Relaxed structures from a DFT study of these cases:
- bis(ethylcyclopentadienyl)ruthenium adsorbed on a full inhibitor layer of (diethylamino)trimethylsilane (bound by SiMe3(NEt2) → SiC7H18N* + ½ H2; 1.9 per nm²) on bare Ru(0001)
- the reaction Ru(EtCp)2 → C14H17Ru* + H* (by C-H scission; Ru(EtCp)2 = bis(ethylcyclopentadienyl)ruthenium) at a full inhibitor layer of (diethylamino)trimethylsilane (bound by SiMe3(NEt2) → SiC7H18N* + ½ H2; 1.9 per nm²) on bare Ru(0001)
- the reaction [C7H18NSi]* + Ru(EtCp)2 → EtCp* + [C7H18NSi]Ru(EtCp)* (Ru(EtCp)2 = bis(ethylcyclopentadienyl)ruthenium) at a full inhibitor layer of (diethylamino)trimethylsilane (bound by SiMe3(NEt2) → SiC7H18N* + ½ H2; 1.9 per nm²) on bare Ru(0001)
- bis(ethylcyclopentadienyl)ruthenium adsorbed on a full inhibitor layer of (diethylamino)trimethylsilane (bound by SiMe3(NEt2) → SiC7H18N* + ½ H2; 1.9 per nm²), less one molecule per cell, on bare Ru(0001)
- the reaction Ru(EtCp)2 → C14H17Ru* + H* (by C-H scission; Ru(EtCp)2 = bis(ethylcyclopentadienyl)ruthenium) at a full inhibitor layer of (diethylamino)trimethylsilane (bound by SiMe3(NEt2) → SiC7H18N* + ½ H2; 1.9 per nm²), less one molecule per cell, on bare Ru(0001)

They can include metastable forms and reference structures, such as a clean host or a free molecule. Learned potentials proposed many of the starting structures, and made any amorphous part.

A slab (C35H72N3Ru101Si3), relaxed in r2SCAN+rVV10 with the first 50 atoms held:
214
Lattice="13.485 0 0 -6.7425 11.6784 0 0 0 30" pbc="T T F"
Ru 0 1.557 6
Ru 2.697 1.557 6
Ru 5.394 1.557 6
Ru 8.091 1.557 6
Ru 10.788 1.557 6
Ru -1.349 3.893 6
Ru 1.348 3.893 6
Ru 4.045 3.893 6
Ru 6.742 3.893 6
Ru 9.439 3.893 6
Ru -2.697 6.229 6
Ru 0 6.229 6
Ru 2.697 6.229 6
Ru 5.394 6.229 6
Ru 8.091 6.229 6
Ru -4.046 8.564 6
Ru -1.349 8.564 6
Ru 1.348 8.564 6
Ru 4.045 8.564 6
Ru 6.742 8.564 6
Ru -5.394 10.9 6
Ru -2.697 10.9 6
Ru 0 10.9 6
Ru 2.697 10.9 6
Ru 5.394 10.9 6
Ru 1.348 0.779 8.126
Ru 4.045 0.779 8.126
Ru 6.742 0.779 8.126
Ru 9.439 0.779 8.126
Ru 12.136 0.779 8.126
Ru 0 3.114 8.126
Ru 2.697 3.114 8.126
Ru 5.394 3.114 8.126
Ru 8.091 3.114 8.126
Ru 10.788 3.114 8.126
Ru -1.349 5.45 8.126
Ru 1.348 5.45 8.126
Ru 4.045 5.45 8.126
Ru 6.742 5.45 8.126
Ru 9.439 5.45 8.126
Ru -2.697 7.786 8.126
Ru 0 7.786 8.126
Ru 2.697 7.786 8.126
Ru 5.394 7.786 8.126
Ru 8.091 7.786 8.126
Ru -4.046 10.121 8.126
Ru -1.349 10.121 8.126
Ru 1.348 10.121 8.126
Ru 4.045 10.121 8.126
Ru 6.742 10.121 8.126
Ru 0.003 1.564 10.245
Ru -1.34 3.892 10.24
Ru 6.745 3.891 10.24
Ru 9.435 3.892 10.211
Ru 5.396 6.225 10.25
Ru -1.353 8.565 10.249
Ru 1.345 8.573 10.231
Ru 6.75 8.561 10.24
Ru 0 10.899 10.241
Ru 10.782 1.548 10.282
Ru 2.701 1.564 10.253
Ru 5.395 1.56 10.258
Ru 8.099 1.559 10.255
Ru 1.353 3.896 10.254
Ru 4.048 3.9 10.264
Ru -2.698 6.224 10.262
Ru 0.013 6.23 10.265
Ru 2.683 6.235 10.26
Ru 8.096 6.228 10.257
Ru -4.048 8.573 10.254
Ru 4.032 8.567 10.258
Ru -5.381 10.888 10.258
Ru -2.705 10.897 10.257
Ru 2.698 10.91 10.261
Ru 5.402 10.885 10.262
Ru 1.332 0.784 12.306
Ru 4.081 0.796 12.295
Ru 6.717 0.776 12.279
Ru 12.144 0.777 12.292
Ru -0.018 3.111 12.274
Ru 2.713 3.104 12.299
Ru 5.408 3.115 12.295
Ru 8.096 3.129 12.335
Ru 10.815 3.119 12.314
Ru 9.425 5.446 12.34
Ru -1.334 5.461 12.285
Ru 4.056 5.472 12.321
Ru 6.736 5.471 12.292
Ru -2.676 7.774 12.292
Ru -0.008 7.806 12.298
Ru 2.73 7.767 12.345
Ru 5.427 7.813 12.282
Ru 8.075 7.765 12.284
Ru -1.32 10.128 12.277
Ru 1.348 10.108 12.278
Ru 4.035 10.119 12.304
Ru 9.408 0.766 12.408
Ru 1.328 5.399 12.386
Ru -4.001 10.085 12.401
Ru 6.768 10.161 12.354
C 9.421 3.749 13.946
H 10.527 3.409 14.148
C -6.39 11.387 14.123
H 1.127 0.559 14.212
C 3.455 6.982 14.208
H 9.403 4.811 14.341
H 3.956 5.961 14.277
H 3.648 0.895 14.405
H 1.933 3.192 14.539
H -0.75 5.52 14.536
H -2.604 8.253 14.473
H 4.233 10.431 14.491
H 12.934 0.168 14.567
H 7.033 0.424 14.645
H -4.305 7.786 14.586
H -0.253 7.754 14.568
H 4.204 7.641 14.674
H 1.371 10.743 14.684
N -3.929 9.843 14.834
N 9.058 0.92 14.871
H 6.16 2.369 14.938
H -0.344 3.855 14.91
N 1.285 5.161 14.885
H 7.118 7.78 14.943
H -1.919 10.392 14.925
H 3.196 4.311 15.034
C -3.545 8.422 15.044
H 0.934 8.978 15
C 7.915 0.029 15.17
Si 8.642 2.658 15.247
C 2.163 4.022 15.24
C -0.134 4.893 15.208
H 11.099 1.102 15.258
H 6.635 4.003 15.328
Si 1.962 6.763 15.312
C 0.557 7.996 15.278
Si -5.641 10.187 15.344
C 3.719 0.478 15.424
C -2.851 10.662 15.45
H 5.84 8.826 15.498
C 3.896 10.702 15.507
C 10.269 0.486 15.619
C 6.828 2.954 15.573
C 6.901 8.599 15.633
H 3.088 10.024 15.783
H 2.822 0.804 15.947
H 4.582 0.948 15.903
H 4.737 10.513 16.178
H 0.093 8.082 16.267
H 5.531 6.045 16.458
H -3.22 6.868 16.469
C -3.301 7.958 16.478
H -2.73 10.361 16.498
H 6.574 2.808 16.628
H -1.706 4.954 16.648
C -0.63 5.141 16.632
C 0.83 11.493 16.64
H 10.146 0.711 16.685
C 2.066 3.477 16.663
H 7.03 8.256 16.665
H -0.07 10.876 16.705
H 2.913 2.812 16.837
H 1.152 2.901 16.817
H 10.602 2.973 16.8
C 9.521 3.11 16.854
H -0.478 6.175 16.939
H -2.373 8.344 16.901
H 1.15 0.401 17.046
H 9.326 4.168 17.046
C 2.543 6.872 17.1
H -4.124 8.23 17.144
C -5.664 10.991 17.062
H 7.369 0.757 17.153
H 8.087 6.341 17.226
H 1.623 10.975 17.184
C 5.977 5.614 17.343
H 3.407 6.257 17.345
H 2.85 7.911 17.272
H 2.103 4.271 17.41
H -0.17 4.493 17.375
H 6.869 10.739 17.541
H 9.147 2.556 17.72
C 7.335 5.772 17.75
H -4.871 10.613 17.715
H 1.744 6.651 17.814
H 4.307 4.439 18.274
C 5.335 4.768 18.299
H 5.016 9.138 18.332
C 7.526 5.034 18.957
H 5.673 1.726 19.133
C 5.273 8.62 19.244
C 6.288 4.405 19.305
Ru 6.028 6.577 19.292
H 8.449 4.949 19.512
H 7.435 9.133 19.536
H 7.367 1.886 19.6
H 3.356 7.616 19.797
C 6.554 8.611 19.878
C 6.34 1.995 19.956
C 4.391 7.813 20.025
C 6.075 3.431 20.416
H 6.183 1.282 20.767
H 5.051 3.514 20.79
H 3.401 5.157 20.956
C 6.458 7.793 21.045
C 5.118 7.294 21.146
H 6.737 3.681 21.251
H 2.465 6.432 21.733
H 7.257 7.585 21.742
C 3.28 5.722 21.882
C 4.575 6.439 22.248
H 5.338 5.71 22.537
H 2.979 5.032 22.671
H 4.403 7.065 23.133

A slab (C35H72N3Ru101Si3), relaxed in r2SCAN+rVV10 with the first 50 atoms held:
214
Lattice="13.485 0 0 -6.7425 11.6784 0 0 0 30" pbc="T T F"
Ru 0 1.557 6
Ru 2.697 1.557 6
Ru 5.394 1.557 6
Ru 8.091 1.557 6
Ru 10.788 1.557 6
Ru -1.349 3.893 6
Ru 1.348 3.893 6
Ru 4.045 3.893 6
Ru 6.742 3.893 6
Ru 9.439 3.893 6
Ru -2.697 6.229 6
Ru 0 6.229 6
Ru 2.697 6.229 6
Ru 5.394 6.229 6
Ru 8.091 6.229 6
Ru -4.046 8.564 6
Ru -1.349 8.564 6
Ru 1.348 8.564 6
Ru 4.045 8.564 6
Ru 6.742 8.564 6
Ru -5.394 10.9 6
Ru -2.697 10.9 6
Ru 0 10.9 6
Ru 2.697 10.9 6
Ru 5.394 10.9 6
Ru 1.348 0.779 8.126
Ru 4.045 0.779 8.126
Ru 6.742 0.779 8.126
Ru 9.439 0.779 8.126
Ru 12.136 0.779 8.126
Ru 0 3.114 8.126
Ru 2.697 3.114 8.126
Ru 5.394 3.114 8.126
Ru 8.091 3.114 8.126
Ru 10.788 3.114 8.126
Ru -1.349 5.45 8.126
Ru 1.348 5.45 8.126
Ru 4.045 5.45 8.126
Ru 6.742 5.45 8.126
Ru 9.439 5.45 8.126
Ru -2.697 7.786 8.126
Ru 0 7.786 8.126
Ru 2.697 7.786 8.126
Ru 5.394 7.786 8.126
Ru 8.091 7.786 8.126
Ru -4.046 10.121 8.126
Ru -1.349 10.121 8.126
Ru 1.348 10.121 8.126
Ru 4.045 10.121 8.126
Ru 6.742 10.121 8.126
Ru 0.003 1.567 10.239
Ru 2.702 1.568 10.245
Ru 8.093 1.56 10.248
Ru 4.043 3.885 10.239
Ru 6.748 3.888 10.24
Ru 9.431 3.886 10.221
Ru 5.399 6.224 10.244
Ru 1.342 8.564 10.228
Ru 4.037 8.571 10.245
Ru 6.751 8.562 10.244
Ru 2.698 10.897 10.246
Ru 5.403 1.558 10.26
Ru 10.788 1.561 10.269
Ru -1.347 3.892 10.254
Ru 1.355 3.908 10.268
Ru -2.699 6.228 10.261
Ru 0.009 6.23 10.259
Ru 2.682 6.228 10.252
Ru 8.095 6.232 10.263
Ru -4.05 8.573 10.261
Ru -1.353 8.572 10.253
Ru -5.383 10.887 10.253
Ru -2.707 10.897 10.265
Ru -0.004 10.901 10.255
Ru 5.399 10.884 10.262
Ru 9.443 0.732 12.292
Ru 1.33 0.796 12.281
Ru 4.074 0.813 12.298
Ru 6.755 0.781 12.304
Ru 12.132 0.764 12.301
Ru -0.003 3.13 12.29
Ru 2.717 3.12 12.291
Ru 5.412 3.106 12.292
Ru 10.785 3.113 12.335
Ru 4.07 5.447 12.298
Ru 9.434 5.447 12.342
Ru -1.334 5.469 12.286
Ru 6.75 5.462 12.287
Ru -2.679 7.779 12.295
Ru -0.014 7.815 12.287
Ru 2.743 7.763 12.327
Ru 5.391 7.787 12.303
Ru 8.08 7.775 12.293
Ru -1.317 10.122 12.297
Ru 1.35 10.125 12.297
Ru 4.013 10.148 12.302
Ru 6.761 10.171 12.345
Ru 8.087 3.108 12.382
Ru 1.308 5.465 12.424
Ru -4.021 10.09 12.412
C 9.328 3.79 13.978
C 3.852 6.924 14.003
C -6.5 11.497 14.065
H 1.009 0.68 14.157
H 10.392 3.363 14.191
H 9.46 4.937 14.182
H 4.149 5.812 14.17
H 3.287 0.999 14.276
H 4.733 7.468 14.419
H 12.808 0.283 14.48
H 0.055 3.238 14.477
H -2.744 8.349 14.654
H -0.326 7.028 14.831
H -4.443 7.917 14.779
N -4.051 9.988 14.832
H 2.524 3.991 14.87
H -0.801 5.354 14.884
N 1.281 5.681 14.868
H 6.817 8.061 14.883
H -2.051 10.556 14.877
H 6.983 1.221 14.967
H 0.915 8.932 14.953
H 1.45 11.658 15.138
H 6.808 5.071 15.192
C -3.682 8.586 15.191
H 10.551 0.073 15.307
C 3.591 0.667 15.287
H 6.093 3.471 15.295
C -0.086 6.073 15.31
Si 2.496 6.975 15.286
H 2.541 9.392 15.402
Si -5.756 10.364 15.353
C -2.976 10.852 15.396
H 4.53 1.164 15.53
C 0.568 3.312 15.452
C 1.667 4.356 15.452
H 11.316 1.633 15.578
C 1.749 8.661 15.605
C 7.649 0.751 15.706
H 1.004 2.336 15.66
Si 8.556 3.4 15.685
C 6.744 8.812 15.673
H 5.695 9.128 15.726
C 6.839 4.128 15.754
H 2.82 1.049 15.96
C 10.869 0.772 16.088
N 8.569 1.759 16.216
H -0.208 3.504 16.196
H -0.526 10.964 16.372
H 2.013 4.48 16.485
H -2.842 10.615 16.457
H 9.647 5.378 16.65
H 7.011 8.366 16.633
H 11.646 0.291 16.691
C -3.484 8.3 16.679
H 1.446 8.775 16.651
C 6.815 0.092 16.797
H 10.714 3.991 16.805
H 6.555 4.333 16.791
C -0.291 6.184 16.818
H -3.447 7.221 16.824
C 9.672 4.313 16.886
H 4.007 5.682 16.86
C 3.34 6.546 16.916
H 0.855 0.617 16.995
C 9.697 1.203 16.958
H -1.346 6.367 17.022
C -5.731 11.217 17.046
H -2.55 8.707 17.068
H 0.278 7.011 17.245
H 3.962 7.412 17.164
H 6.151 0.816 17.276
H -0.008 5.273 17.348
H -4.306 8.673 17.293
H 9.341 0.341 17.532
H 7.624 6.229 17.581
H -4.802 11.044 17.595
H 0.7 11.33 17.574
H 10.038 1.931 17.698
H 2.646 6.4 17.748
H 6.945 10.801 17.654
H 9.346 4.189 17.922
H 5.368 3.369 18.304
H 5.556 7.677 18.507
C 7.494 6.563 18.599
H 7.814 2.357 18.777
C 6.398 7.339 19.091
C 5.449 3.627 19.351
H 3.609 4.853 19.716
H 9.3 5.748 19.651
C 8.377 6.308 19.694
H 6.507 0.502 19.872
C 7.666 2.339 19.861
H 4.112 8.846 20.002
H 8.248 0.251 20.051
C 4.514 4.405 20.101
Ru 6.439 5.42 20.114
C 6.524 3.24 20.216
C 7.415 0.902 20.325
H 8.587 2.715 20.318
C 6.589 7.566 20.493
C 7.816 6.921 20.858
H 3.85 7.383 20.95
C 4.248 8.399 20.989
H 7.293 0.86 21.41
C 4.997 4.496 21.444
C 5.717 8.383 21.394
H 6.098 9.412 21.41
C 6.235 3.78 21.513
H 3.654 8.979 21.697
H 8.235 6.896 21.854
H 4.52 5.022 22.258
H 6.856 3.67 22.39
H 5.819 8.007 22.417

A slab (C21H54N3Ru100Si3), relaxed in r2SCAN+rVV10 with the first 50 atoms held:
181
Lattice="13.485 0 0 -6.7425 11.6784 0 0 0 25" pbc="T T F"
Ru 0 1.557 6
Ru 2.697 1.557 6
Ru 5.394 1.557 6
Ru 8.091 1.557 6
Ru 10.788 1.557 6
Ru -1.349 3.893 6
Ru 1.348 3.893 6
Ru 4.045 3.893 6
Ru 6.742 3.893 6
Ru 9.439 3.893 6
Ru -2.697 6.229 6
Ru 0 6.229 6
Ru 2.697 6.229 6
Ru 5.394 6.229 6
Ru 8.091 6.229 6
Ru -4.046 8.564 6
Ru -1.349 8.564 6
Ru 1.348 8.564 6
Ru 4.045 8.564 6
Ru 6.742 8.564 6
Ru -5.394 10.9 6
Ru -2.697 10.9 6
Ru 0 10.9 6
Ru 2.697 10.9 6
Ru 5.394 10.9 6
Ru 1.348 0.779 8.126
Ru 4.045 0.779 8.126
Ru 6.742 0.779 8.126
Ru 9.439 0.779 8.126
Ru 12.136 0.779 8.126
Ru 0 3.114 8.126
Ru 2.697 3.114 8.126
Ru 5.394 3.114 8.126
Ru 8.091 3.114 8.126
Ru 10.788 3.114 8.126
Ru -1.349 5.45 8.126
Ru 1.348 5.45 8.126
Ru 4.045 5.45 8.126
Ru 6.742 5.45 8.126
Ru 9.439 5.45 8.126
Ru -2.697 7.786 8.126
Ru 0 7.786 8.126
Ru 2.697 7.786 8.126
Ru 5.394 7.786 8.126
Ru 8.091 7.786 8.126
Ru -4.046 10.121 8.126
Ru -1.349 10.121 8.126
Ru 1.348 10.121 8.126
Ru 4.045 10.121 8.126
Ru 6.742 10.121 8.126
Ru 0.004 1.565 10.242
Ru 2.699 1.568 10.248
Ru 8.092 1.559 10.247
Ru 4.041 3.883 10.239
Ru 6.746 3.889 10.238
Ru 9.431 3.887 10.225
Ru 5.4 6.225 10.241
Ru 1.342 8.563 10.229
Ru 4.037 8.571 10.245
Ru 6.751 8.562 10.241
Ru 2.699 10.898 10.247
Ru 5.403 1.558 10.259
Ru 10.788 1.563 10.272
Ru -1.349 3.892 10.259
Ru 1.355 3.908 10.268
Ru -2.696 6.227 10.262
Ru 0.008 6.229 10.26
Ru 2.681 6.228 10.251
Ru 8.095 6.232 10.258
Ru -4.051 8.573 10.258
Ru -1.351 8.571 10.253
Ru -5.383 10.887 10.256
Ru -2.705 10.898 10.262
Ru -0.002 10.901 10.253
Ru 5.401 10.884 10.263
Ru 9.442 0.735 12.294
Ru 1.329 0.789 12.289
Ru 4.075 0.811 12.3
Ru 6.758 0.779 12.301
Ru 12.123 0.769 12.297
Ru -0.005 3.127 12.294
Ru 2.715 3.118 12.292
Ru 5.41 3.106 12.29
Ru 10.777 3.117 12.344
Ru 4.071 5.448 12.292
Ru -1.331 5.465 12.289
Ru 6.751 5.466 12.28
Ru 9.432 5.451 12.34
Ru -2.678 7.777 12.295
Ru -0.009 7.814 12.288
Ru 2.742 7.763 12.329
Ru 5.391 7.788 12.303
Ru 8.074 7.776 12.289
Ru -1.309 10.125 12.293
Ru 1.353 10.125 12.297
Ru 4.015 10.152 12.304
Ru 8.088 3.115 12.375
Ru 1.309 5.464 12.427
Ru -4.012 10.091 12.402
Ru 6.766 10.166 12.35
C 9.279 3.836 14
C 3.87 6.927 13.992
C -6.445 11.432 14.098
H 1.047 0.629 14.175
H 10.318 3.402 14.245
H 9.417 4.979 14.195
H 4.175 5.812 14.15
H 3.32 0.927 14.266
H 4.756 7.472 14.402
H 12.864 0.195 14.531
H 0.102 3.198 14.48
H -2.656 8.317 14.502
H -4.354 7.874 14.705
H 2.57 3.962 14.823
N -3.958 9.941 14.806
H -0.754 5.311 14.941
N 1.324 5.65 14.88
H -0.291 6.989 14.91
H 6.927 7.98 14.917
H -1.95 10.489 14.857
H 7.093 1.059 14.986
H 5.97 3.148 15.021
H 0.959 8.898 14.972
C -3.573 8.531 15.094
H 6.423 4.836 15.197
C 3.704 0.609 15.257
Si 2.539 6.947 15.3
H 1.636 11.603 15.258
H 4.664 1.098 15.422
H 11.312 1.637 15.391
C 0.632 3.269 15.446
C 1.726 4.317 15.432
C -0.034 6.026 15.363
Si -5.657 10.3 15.358
C -2.875 10.793 15.374
H 10.634 0.019 15.476
H 2.575 9.356 15.457
H 1.076 2.293 15.637
Si 8.389 3.417 15.645
C 6.569 3.837 15.625
C 1.781 8.622 15.637
C 6.872 8.733 15.707
C 7.781 0.697 15.763
H 5.821 9.035 15.791
H 2.989 1.014 15.977
C 10.951 0.872 16.085
N 8.624 1.804 16.195
H -0.132 3.45 16.204
H -2.744 10.554 16.434
H 2.101 4.423 16.457
C -3.274 8.176 16.548
H -0.34 10.901 16.528
H -3.204 7.092 16.62
H 11.788 0.554 16.714
H 6.186 3.84 16.651
H 8.808 5.578 16.721
H 7.167 8.284 16.66
H 1.461 8.722 16.679
H 4.06 5.608 16.792
C 6.98 0.072 16.899
C 9.81 1.408 16.942
C 9.173 4.565 16.91
H 10.264 4.589 16.854
C -0.191 6.1 16.88
C 3.42 6.486 16.901
H -2.328 8.589 16.899
H 1.136 0.562 16.997
C -5.611 11.151 17.049
H -1.24 6.258 17.129
H 4.07 7.327 17.164
H -4.067 8.501 17.225
H 6.296 0.802 17.338
H 0.375 6.929 17.306
H 0.131 5.186 17.378
H 10.165 2.266 17.518
H 6.973 10.862 17.598
H 9.53 0.647 17.68
H 2.744 6.319 17.744
H -4.754 10.843 17.652
H 0.888 11.378 17.693
H 8.885 4.296 17.929

A slab (C21H54N3Ru100Si3), relaxed in r2SCAN+rVV10 with the first 50 atoms held:
181
Lattice="13.485 0 0 -6.7425 11.6784 0 0 0 25" pbc="T T F"
Ru 0 1.557 6
Ru 2.697 1.557 6
Ru 5.394 1.557 6
Ru 8.091 1.557 6
Ru 10.788 1.557 6
Ru -1.349 3.893 6
Ru 1.348 3.893 6
Ru 4.045 3.893 6
Ru 6.742 3.893 6
Ru 9.439 3.893 6
Ru -2.697 6.229 6
Ru 0 6.229 6
Ru 2.697 6.229 6
Ru 5.394 6.229 6
Ru 8.091 6.229 6
Ru -4.046 8.564 6
Ru -1.349 8.564 6
Ru 1.348 8.564 6
Ru 4.045 8.564 6
Ru 6.742 8.564 6
Ru -5.394 10.9 6
Ru -2.697 10.9 6
Ru 0 10.9 6
Ru 2.697 10.9 6
Ru 5.394 10.9 6
Ru 1.348 0.779 8.126
Ru 4.045 0.779 8.126
Ru 6.742 0.779 8.126
Ru 9.439 0.779 8.126
Ru 12.136 0.779 8.126
Ru 0 3.114 8.126
Ru 2.697 3.114 8.126
Ru 5.394 3.114 8.126
Ru 8.091 3.114 8.126
Ru 10.788 3.114 8.126
Ru -1.349 5.45 8.126
Ru 1.348 5.45 8.126
Ru 4.045 5.45 8.126
Ru 6.742 5.45 8.126
Ru 9.439 5.45 8.126
Ru -2.697 7.786 8.126
Ru 0 7.786 8.126
Ru 2.697 7.786 8.126
Ru 5.394 7.786 8.126
Ru 8.091 7.786 8.126
Ru -4.046 10.121 8.126
Ru -1.349 10.121 8.126
Ru 1.348 10.121 8.126
Ru 4.045 10.121 8.126
Ru 6.742 10.121 8.126
Ru 0 1.568 10.244
Ru 2.702 1.567 10.25
Ru 8.092 1.554 10.23
Ru 4.044 3.889 10.244
Ru 6.746 3.883 10.248
Ru 5.391 6.231 10.241
Ru 8.096 6.243 10.245
Ru 1.34 8.566 10.227
Ru 6.748 8.558 10.231
Ru 2.699 10.902 10.25
Ru 5.404 1.557 10.268
Ru 10.781 1.562 10.266
Ru -1.352 3.897 10.26
Ru 1.351 3.905 10.262
Ru 9.44 3.884 10.255
Ru -2.687 6.234 10.256
Ru 0.01 6.226 10.263
Ru 2.678 6.226 10.254
Ru -4.054 8.569 10.266
Ru -1.352 8.572 10.251
Ru 4.038 8.576 10.25
Ru -5.388 10.891 10.254
Ru -2.704 10.895 10.255
Ru -0.004 10.904 10.253
Ru 5.398 10.888 10.256
Ru 1.33 0.795 12.287
Ru 4.076 0.799 12.302
Ru 6.755 0.784 12.302
Ru 9.433 0.766 12.297
Ru 12.121 0.767 12.308
Ru -0.021 3.135 12.297
Ru 2.724 3.105 12.295
Ru 5.363 3.089 12.303
Ru 10.816 3.101 12.317
Ru 6.775 5.45 12.299
Ru -1.356 5.454 12.296
Ru 4.055 5.459 12.292
Ru 9.449 5.454 12.323
Ru -2.68 7.782 12.294
Ru -0.011 7.813 12.287
Ru 2.737 7.769 12.327
Ru 5.376 7.806 12.297
Ru 8.079 7.821 12.292
Ru -1.307 10.118 12.291
Ru 1.352 10.124 12.295
Ru 4.008 10.154 12.303
Ru 6.765 10.163 12.343
Ru 8.073 3.167 12.372
Ru 1.315 5.456 12.424
Ru -4.018 10.104 12.392
C 8.074 4.605 13.984
C 3.852 6.938 14.001
C -6.516 11.455 14.068
H 0.955 0.668 14.16
H 9.009 5.258 14.198
H 7.203 5.36 14.164
H 4.142 5.825 14.164
H 4.742 7.473 14.41
H -2.388 11.56 14.386
H 12.777 0.202 14.495
H 0.284 3.075 14.526
H 10.464 2.255 14.578
H -3.551 8.19 14.662
H 2.682 4.015 14.81
H 2.871 0.659 14.932
H -0.705 5.147 14.919
N 1.339 5.631 14.87
H -0.365 6.853 14.863
H 7.368 7.873 14.925
H 0.792 8.839 14.904
N -3.957 10.237 14.85
H 8.838 0.384 15.046
H -2.155 9.192 14.996
H 7.26 1.107 15.105
C -3.207 11.493 15.136
H 5.639 2.798 15.156
C -0.045 5.919 15.337
Si 2.485 6.987 15.278
C -3.202 9.031 15.281
Si -5.692 10.338 15.331
C 1.831 4.331 15.43
H 5.943 8.793 15.379
H 2.373 9.411 15.384
C 0.805 3.219 15.487
C 1.632 8.624 15.569
C 7.009 8.663 15.591
C 8.188 1 15.685
H 1.318 2.284 15.714
C 10.232 2.384 15.669
Si 7.886 3.754 15.674
N 8.8 2.308 15.894
C 6.07 3.428 15.942
H 10.572 3.394 15.923
H 5.532 4.381 15.92
H 10.817 0.343 16.112
H 12.115 1.524 16.235
H 0.041 3.381 16.248
C 11.054 1.361 16.434
H 2.218 4.476 16.446
H 4.647 0.991 16.505
C -2.549 11.677 16.497
H 7.107 8.336 16.63
H 1.309 8.709 16.611
C -3.292 8.605 16.745
H -1.747 10.957 16.657
H 9.524 5.305 16.757
H 7.885 5.939 16.825
C -0.234 6.007 16.849
H 0.641 11 16.782
H 5.886 2.963 16.914
C 8.479 5.026 16.919
H 4.017 5.788 16.897
C 3.333 6.637 16.928
H -2.65 7.732 16.879
C 7.884 0.271 16.988
H 1.253 0.517 17.041
H -4.301 8.302 17.02
C -5.859 11.169 17.013
H -1.302 6 17.077
H 3.927 7.524 17.174
H 0.186 6.925 17.262
H 6.562 11.203 17.267
H -3.252 11.616 17.327
H 0.215 5.166 17.378
H -2.961 9.371 17.442
H 10.885 1.436 17.511
H 8.795 0.066 17.551
H 7.23 0.878 17.619
H 2.629 6.482 17.75
H -5.353 10.602 17.798
H 8.383 4.657 17.943
